Simulation summary

[HISS] ZrGe3, (001) thin film, ca. 10 Å thick, outermost zirconium exchanged for yttrium: calculated band gap = 0.00 eV